Simulation summary

Compound  Symmetry  Theory  me* [m₀]
ordered Ge₁.₅Si₁.₅N₄  Pm  DFT (PBE)  0.40